Q: What does PBE with spin-orbit coupling, by independent particles and with the shift to HSE06's gap, at 589 nm give for the lead protactinium oxide Pb3Pa2O8 (space group I4/mmm) (gap: HSE06, wavelength: 589, thickness: 500)?
A: The index of refraction at λ = 589 nm with spin–orbit interaction (if hν is below the direct bandgap) is 2.63 and the birefringence Δn at 589 nm for a photon energy below the direct gap with spin-orbit coupling included is 0.098.